Computed values

| Compound | Symmetry | Case | Theory | Remark | Substitution energy E_sub [eV] |
|---|---|---|---|---|---|
| FO3PSr | P2_1/c | substitutional S impurity at the F site (S_F), substituted fraction x = 1/4 | DFT-PBEsol | - | 5.4 |
| Hf3S7TeZr | P3m1 | substitutional P impurity at the S site (P_S) (site 4 of 7), substituted fraction x = 1/28 | SevenNet-l3i5 (machine-learned potential) | doubtful: it includes the strain energy of another functional's geometry | 2.2 |
| AlHf3N | Cmcm | substitutional Ag impurity at the Hf site (Ag_Hf) (14-fold site), substituted fraction x = 1/18 | rev-vdW-DF2 | doubtful: it includes the strain energy of another functional's geometry | 2.8 |
| Fr2WOCl5 | I4mm | S substituting for O, 1 in 4 | r²SCAN+rVV10 | - | 2.4 |
| MAX-phase CGaTi2 | - | substitutional Mg impurity at the Ti site (Mg_Ti), substituted fraction x = 1/16 | DFT-PBEsol | - | 2.5 |
| Ni3Sn-type InTi3 | - | substitutional Sn impurity at the Ti site (Sn_Ti), substituted fraction x = 1/18 | PET-OMAD-S (machine-learned potential) | - | -0.1 |
| Cu2LiSe4Ta | P-42m | substitutional W impurity at the Ta site (W_Ta), substituted fraction x = 1/4 | DFT (r2SCAN) | - | 2.5 |
| RhTi2 | I4/mmm | substitutional Sr impurity at the Rh site (Sr_Rh), substituted fraction x = 1/9 | hybrid DFT (HSE06) | - | 7.1 |
| SSc2Si | Cmcm | substitutional Ge impurity at the Si site (Ge_Si), substituted fraction x = 1/8 | r²SCAN+SOC | doubtful: it includes the strain energy of another functional's geometry | 0.0 |
| Nb2SeTe7W2 | P3m1 | substitutional Sb impurity at the Te site (Sb_Te) (site 6 of 7), substituted fraction x = 1/21 | rev-vdW-DF2 | - | 1.2 |
| AlC2Zr3 MAX phase | - | substitutional Sn impurity at the Zr site (Sn_Zr) (6-fold site), substituted fraction x = 1/18 | DFT-PBEsol | - | 5.7 |
| γ′-Co4N | - | substitutional Cl impurity at the N site (Cl_N), substituted fraction x = 1/8 | DFT-PBEsol | doubtful: a label or description may not fit the structure that was computed | 2.3 |
| Nb2S8SnZr | P3m1 | substitutional Pb impurity at the Sn site (Pb_Sn), substituted fraction x = 1/4 | vdW-DF2 | doubtful: it includes the strain energy of another functional's geometry | 1.2 |
| BiMgRb | P4/nmm | substitutional Sb impurity at the Bi site (Sb_Bi), substituted fraction x = 1/8 | DFT-PBEsol | - | -0.3 |
| Al2Ca3Si2 | C2/m | substitutional In impurity at the Al site (In_Al), substituted fraction x = 1/10 | PET-OMat-S (machine-learned potential) | - | 0.2 |
| As4In2SnZn | I-42m | substitutional Au impurity at the Zn site (Au_Zn), substituted fraction x = 1/4 | DFT (LDA) | doubtful: it includes the strain energy of another functional's geometry | 1.0 |
| Ba2O6SnTi | Amm2 | substitutional Sr impurity at the Ba site (Sr_Ba), substituted fraction x = 1/6 | DFT-PBEsol | - | 0.1 |
| K2PbSe4Zr | P2/m | substitutional Sr impurity at the K site (Sr_K) (site 1 of 2), substituted fraction x = 1/8 | hybrid DFT (HSE06) | doubtful: it includes the strain energy of another functional's geometry | -0.3 |
| Pd5Ti3 | P4/mmm | substitutional Y impurity at the Pd site (Y_Pd) (next to 5 Pd and 5 Ti), substituted fraction x = 1/20 | SOGGA | doubtful: it includes the strain energy of another functional's geometry | 1.6 |
| AsP | R-3m | substitutional Te impurity at the P site (Te_P), substituted fraction x = 1/26 | DFT (LDA) | doubtful: it includes the strain energy of another functional's geometry | 1.2 |
| Ge5SnTe6 | Pm | substitutional Sb impurity at the Ge site (Sb_Ge) (site 3 of 3), substituted fraction x = 1/10 | DFT-PBEsol | - | 0.5 |
| La6NOSn2 | Fm-3m | substitutional Bi impurity at the Sn site (Bi_Sn), substituted fraction x = 1/8 | hybrid DFT (HSE06) | - | 0.1 |
| GeSiO4 | Pmmm | S substituting for O (next to 3 Ge), 1 in 32 | hybrid DFT (HSE06) | doubtful: it includes the strain energy of another functional's geometry | 7.0 |
| omega-B2W | - | substitutional Bi impurity at the W site (Bi_W), substituted fraction x = 1/16 | hybrid DFT (HSE06) | - | 7.9 |
| GaInSe2 | Pmm2 | substitutional Ge impurity at the Ga site (Ge_Ga) (site 2 of 2), substituted fraction x = 1/8 | MACE-MPA-0+D3(BJ) (machine-learned potential) | - | 1.0 |
| TaW7 | P4/mmm | substitutional Zr impurity at the Ta site (Zr_Ta), substituted fraction x = 1/4 | PET-OMAD-S (machine-learned potential) | - | 0.6 |
| C15 TaV2 | - | substitutional Au impurity at the vanadium site (Au_V), substituted fraction x = 1/16 | r²SCAN+SOC | - | -1.1 |
| NiS4V2 | P-1 | substitutional Ti impurity at the vanadium site (Ti_V), substituted fraction x = 1/10 | DFT-PBEsol | - | -0.9 |
| BeHSbSr | P3m1 | substitutional Sn impurity at the Sb site (Sn_Sb), substituted fraction x = 1/9 | SCAN | doubtful: it includes the strain energy of another functional's geometry | 1.7 |
| C3Hf8N4 | C2/m | substitutional B impurity at the C site (B_C) (site 1 of 2), substituted fraction x = 1/6 | PET-MAD-S 1.6 (machine-learned potential) | - | 1.1 |
| AuBiCs2 | Cmcm | substitutional P impurity at the Bi site (P_Bi), substituted fraction x = 1/8 | DFT-PBEsol | - | -0.1 |
| N3NbSr2 | C2/c | substitutional Si impurity at the N site (Si_N) (site 3 of 4), substituted fraction x = 1/12 | r²SCAN+D3(BJ) | - | 3.8 |